DFT results

BSE on r2SCAN run on Y2O2(CN2) in P-3m1 finished: linear dichroism of the C K edge = 21.20 Mb, depth of the C K edge's first peak under the conduction band by the Bethe-Salpeter equation = 3.1 eV
BSE on r2SCAN run on bütschliite K2Ca(CO3)2 finished: linear dichroism of the C K edge = 26.20 Mb, depth of the C K edge's first peak under the conduction band by the Bethe-Salpeter equation = 6.1 eV
BSE on r2SCAN run on C2 Cl4 F2 in C2/m finished: linear dichroism of the C K edge = 21.20 Mb, depth of the C K edge's first peak under the conduction band by the Bethe-Salpeter equation = 4.6 eV